formula	symmetry	case	method	result
Zr₂NiAsP	P6₃/mmc	neutral Ni on the Zr site, 30-site supercell	r2SCAN	density of states within about 0.4 eV of the Fermi energy 0.368 states/eV per atom
Hf2Nb2VC5	R3m	Mo substituting for V, 1 in 4	r²SCAN+SOC	density of states within about 0.4 eV of the Fermi energy 0.297 states/eV per atom
LaPtSb	P6₃mc	-	LDA	density of states within about 0.4 eV of the Fermi energy 0.371 states/eV per atom
MoVS₄	-	neutral S vacancy defect (next to 2 Mo and 1 V) in a sheet, 36-site supercell	PBEsol	density of states within about 0.4 eV of the Fermi energy 0.474 states/eV per atom
ZrNiGe	P4/nmm	Bi atom occupying a Ge lattice site, site fraction 1/8	r2SCAN	density of states within about 0.4 eV of the Fermi energy 0.538 states/eV per atom
TiNbI₆	C2/m	-	rev-vdW-DF2	density of states within about 0.4 eV of the Fermi energy 1.048 states/eV per atom; spin polarisation near the Fermi level 8.29 %; highest spin moment of any atom 0.132 Bohr magnetons
NbWS₃Se	-	Sb atom occupying a Se lattice site in a sheet, site fraction 1/6	HSE06	density of states within about 0.4 eV of the Fermi energy 0.286 states/eV per atom
Pt₂Sn₃	P6₃/mmc	Ag atom occupying a Sn lattice site (10-fold site), 16.7% Ag doping	HSE06	density of states within about 0.4 eV of the Fermi energy 0.276 states/eV per atom
B2 PdIn	-	-	MVS	density of states within about 0.4 eV of the Fermi energy 0.313 states/eV per atom
D03 Fe₃Ga	Fm3̄m	Ge atom occupying a Fe lattice site (next to 8 Fe), 8.33% Ge doping	PBEsol	density of states within about 0.4 eV of the Fermi energy 1.102 states/eV per atom; spin polarisation near the Fermi level -21.69 %; cell spin magnetic moment 18.61 Bohr magnetons; highest spin moment of any atom 2.521 Bohr magnetons
Fe₃Co₄Ge₂	P3̄m1	Ga atom occupying a Ge lattice site, site fraction 1/8	r2SCAN	density of states within about 0.4 eV of the Fermi energy 0.380 states/eV per atom; spin polarisation near the Fermi level -19.19 %; cell spin magnetic moment 58.64 Bohr magnetons; highest spin moment of any atom 3.087 Bohr magnetons
Ag7Cu	I4/mmm	-	LDA	density of states within about 0.4 eV of the Fermi energy 0.280 states/eV per atom